Formula; Case; Method; Result
transition state of the gas-phase oxidative addition Ir(hfac)(CO)2 + CH3OH → IrH(CH3O)(hfac)(CO)2; "singlet path; hfac: hexafluoroacetylacetonate"; ωB97X-D3(BJ); "magnitude of ν_imag 1388 1/cm; net charge of the first reactant fragment from Hirshfeld population analysis 0.03 e"
transition state for the gas-phase abstraction reaction B(CH3)3 + NH2 → B(CH2)(CH3)2 + NH3; S = 1/2 pathway; ωB97X-D3(BJ); "magnitude of ν_imag 1608 1/cm; net charge of the first reactant fragment from Hirshfeld population analysis 0.03 e; net spin population (α − β) on the first reactant moiety 0.42"
transition state of the gas-phase oxidative addition Ir(acac)(cod) + SiH2Cl2 → IrH(SiHCl2)(acac)(cod); "singlet path; acac: acetylacetonate, cod: 1,5-cyclooctadiene"; ωB97X-D3(BJ); "magnitude of ν_imag 85 1/cm; net charge of the first reactant fragment from Hirshfeld population analysis 0.05 e"
transition state for conversion of Hf(CH3O)2Cl2 and CH3OH into Hf(CH3O)3Cl and HCl by homogeneous vapor-phase protonolysis; on the singlet surface; ωB97X-D3(BJ); "magnitude of ν_imag 37 1/cm; net charge of the first reactant fragment from Hirshfeld population analysis 0.04 e"
transition state for conversion of BCl3 and CH3C(O)OH into BCl2OC(CH3)(O) and HCl by homogeneous vapor-phase protonolysis; on the singlet surface; ωB97X-D3(BJ); "magnitude of ν_imag 330 1/cm; net charge of the first reactant fragment from Hirshfeld population analysis -0.13 e"
the transition state of the gas-phase ligand exchange AlF3 + Si(CH3)3(N(CH3)2) → Al(N(CH3)2)F2 + SiF(CH3)3; singlet path; ωB97X-D3(BJ); "magnitude of ν_imag 134 1/cm; net charge of the first reactant fragment from Hirshfeld population analysis -0.15 e"
the first transition state in the aqueous cleavage of the Ga-O bond of Ga(OH)2(H2O)-OIn(OH)2(H2O) (a cluster model of an oxide of In, Ga, Zn or Sn, such as IGZO or ITO) by H2O2 (keeping its O-O bond); "3 further explicit waters, etchant at 1 mol/L, a path on which the metal first binds the new group; at this point: Ga-O forms and H transfer"; B3LYP-D4/C-PCM; magnitude of the imaginary frequency ν‡ 555 1/cm
transition state of the gas-phase silylation Ni(EtCp)2 + SiH4 → Ni(EtCp)(SiH3) + EtCpH; "triplet path; EtCpH: 1-ethylcyclopentadiene"; ωB97X-D3(BJ); "magnitude of ν_imag 1355 1/cm; additional inter-reactant Ni–H bond distance 1.80 Å; Mayer bond order of the additional Ni–H bond between the two reactants 0.22; net charge of the first reactant fragment from Hirshfeld population analysis 0.11 e; net spin population (α − β) on the first reactant moiety 1.90"
the transition state of the gas-phase ligand exchange MoF5 + SiH(CH3)3 → MoHF4 + SiF(CH3)3; doublet path; ωB97X-V; "magnitude of ν_imag 203 1/cm; additional inter-reactant Mo–Si bond distance 3.08 Å; Mayer bond order of the additional Mo–Si bond between the two reactants 0.20; net charge of the first reactant fragment from Hirshfeld population analysis -0.19 e; net spin population (α − β) on the first reactant moiety 1.00"
the transition state of the gas-phase protolysis BBr3 + H2O2 → BBr2OOH + HBr; singlet path; ωB97X-D3(BJ); "magnitude of ν_imag 1196 1/cm; net charge of the first reactant fragment from Hirshfeld population analysis -0.08 e"
transition state of the gas-phase ligand exchange Ta(N(CH3)2)5 + SiH2Cl2 → TaH(N(CH3)2)4 + SiHCl2N(CH3)2; step 2 of the 2-step singlet mechanism; ωB97X-D3(BJ); "magnitude of ν_imag 118 1/cm; additional inter-reactant Ta–Si bond distance 2.88 Å; Mayer bond order of the additional Ta–Si bond between the two reactants 0.21; additional inter-reactant N–Si bond distance 2.54 Å; Mayer bond order of the additional N–Si bond between the two reactants 0.24; net charge of the first reactant fragment from Hirshfeld population analysis 0.29 e"
transition state for the gas-phase abstraction reaction VOCl3 + CH3 → VOCl2 + CH3Cl; S = 1/2 pathway; ωB97X-D3(BJ); "magnitude of ν_imag 507 1/cm; additional inter-reactant V–C bond distance 3.96 Å; Mayer bond order of the additional V–C bond between the two reactants 0.14; net charge of the first reactant fragment from Hirshfeld population analysis -0.09 e; net spin population (α − β) on the first reactant moiety 0.26"